Computed values

[TASK on r2SCAN geometries] cubic SiC (3C, F-43m) doped with 4.5×10²⁰ cm⁻³ In (0.926% of the Si sites), periodic array of neutral dopants, at the undoped r2SCAN lattice, no spin-orbit coupling (remark: not checked against measurements; its carriers are neither clearly free nor bound): net magnetisation per impurity atom = 0.31 μ_B, magnetic moment on the nearest neighbors of In = 0.07 μ_B
[LAK with a full core hole on r2SCAN geometries] amorphous In-Zn oxide (In:Zn = 1:2), O atom (neighbours Zn at 1.89 Å (which has 4 O), Zn at 1.90 Å (4 O), In at 2.19 Å (5 O); 3.12 Å from the defect) at an O vacancy (charge 0; the missing O was bonded to 2 In and 2 Zn; nearest metals Zn at 1.5 Å, Zn at 1.6 Å, In at 2.3 Å, In at 2.6 Å and Zn at 2.9 Å) (remark: such values missed their lab check; a learned potential made the glass): O K-edge XAS onset shift vs. the same atom in the defect-free structure = -0.37 eV, change in oxygen K-edge X-ray absorption centroid energy from that of the same atom without the defect = 0.09 eV
[LAK on r2SCAN geometries] a-InGaO (In:Ga = 1:1), Ga atom (bonded to 4 O; 3.84 Å from the defect) at interstitial H (charge +1; as a hydroxyl; nearest metals In at 2.5 Å, Ga at 2.7 Å, In at 2.7 Å, In at 2.8 Å and Ga at 2.9 Å) (remark: such values missed their lab check; a learned potential made the glass): C_Q(⁷¹Ga) = -16.7 MHz
[r2SCAN ΔSCF] a-InZnO (In:Zn = 1:3), In atom (neighbours O at 2.05, 2.07, 2.17, 2.28, 2.35 and 2.47 Å; nearest metal Zn at 3.18 Å), defect-free, quenched sample 5 (remark: not checked against measurements; a learned potential made the glass): EB(In 3d) − ⟨EB(In 3d, defect-free film)⟩ = -0.01 eV